Computed values

Q: What does r2SCAN molecular dynamics give for the recoil ejection of HfF from the surface of initially bare monoclinic HfO2(-111), then modified (O replaced by 2 F: 0.8 per nm²) (kick along the outward normal to the group HfF as a whole with ligands that it shared with its neighbours, which has 5 Hf-O, 1 Hf-F and 1 F-Hf bonds to the surface and whose Hf lies 1.23 Å below the highest atom, 1.31 nm² cell at 0 K) (remark: not checked against measurements; may be off, as the trajectory didn't conserve energy well)?
A: The estimated final outward KE of escaped HfF2O following a recoil of 19.28 eV is 0.63 eV.